Compound & Symmetry & Case & Functional & Remark & Result \\
\hline
BaTa$_{2}$O$_{6}$ (barium metatantalate) & P$\bar{3}$1m & (0001) surface & band alignment (HSE06, as a correction to r2SCAN) & edges about 2.6 eV deeper on a face of like energy & ΔE$_{c}$ vs cubic SiC (HSE06) 4.92 eV; valence-band discontinuity ΔE$_{v}$ seen by holes from cubic SiC (HSE06 hybrid functional) -1.19 eV; minimum band offset relative to cubic SiC at the most stable surface (HSE06) -1.19 eV \\
BiMg2VO6 & Cmcm & (130) surface & band alignment (HSE06, as a correction to r2SCAN) & - & ΔE$_{c}$ vs cubic SiC (HSE06) 1.74 eV; valence-band discontinuity ΔE$_{v}$ seen by holes from cubic SiC (HSE06 hybrid functional) 0.78 eV; minimum band offset relative to cubic SiC at the most stable surface (HSE06) 0.78 eV \\
Ca2Ge7O16 & P-4b2 & (201) surface & band alignment (HSE06, as a correction to r2SCAN) & about 1.2 eV less on a face of like energy & ΔE$_{c}$ vs cubic SiC (HSE06) 1.22 eV; minimum band offset relative to cubic SiC at the most stable surface (HSE06) 1.22 eV \\
wolframite-type indium orthotantalate(010) surface & - & - & band alignment (HSE06, as a correction to r2SCAN) & - & ΔE$_{c}$ vs cubic SiC (HSE06) 1.66 eV; valence-band discontinuity ΔE$_{v}$ seen by holes from cubic SiC (HSE06 hybrid functional) 1.42 eV; minimum band offset relative to cubic SiC at the most stable surface (HSE06) 1.42 eV \\
Pb2MgTeO6 & Fm-3m & (110) surface & band alignment (HSE06, as a correction to r2SCAN) & about 1.2 eV more on a face of like energy; the crystal distorts in a learned potential & ΔE$_{c}$ vs cubic SiC (HSE06) 1.59 eV \\
Zn3W2O9 & P21/m & (101) surface & band alignment (HSE06, as a correction to r2SCAN) & - & ΔE$_{c}$ vs cubic SiC (HSE06) 1.53 eV; valence-band discontinuity ΔE$_{v}$ seen by holes from cubic SiC (HSE06 hybrid functional) 1.49 eV; minimum band offset relative to cubic SiC at the most stable surface (HSE06) 1.49 eV \\
La2TiO5 & Pnma & (210) surface & band alignment (HSE06, as a correction to r2SCAN) & - & ΔE$_{c}$ vs cubic SiC (HSE06) 2.86 eV; valence-band discontinuity ΔE$_{v}$ seen by holes from cubic SiC (HSE06 hybrid functional) 0.11 eV; minimum band offset relative to cubic SiC at the most stable surface (HSE06) 0.11 eV \\
CaAl$_{2}$O$_{4}$ (calcium monoaluminate) & P2$_{1}$ & (10$\bar{1}$) surface, atoms: as cut, against: SiC & band alignment (HSE06, as a correction to r2SCAN) & - & ΔE$_{c}$ vs cubic SiC (HSE06) 4.53 eV; valence-band discontinuity ΔE$_{v}$ seen by holes from cubic SiC (HSE06 hybrid functional) -0.74 eV; lower of the electron and hole barrier heights from cubic SiC calculated with HSE06 -0.74 eV \\
t-lanthanum orthoniobate(001) surface & - & - & band alignment (HSE06, as a correction to r2SCAN) & - & ΔE$_{c}$ vs cubic SiC (HSE06) 2.03 eV; valence-band discontinuity ΔE$_{v}$ seen by holes from cubic SiC (HSE06 hybrid functional) 1.51 eV; minimum band offset relative to cubic SiC at the most stable surface (HSE06) 1.51 eV \\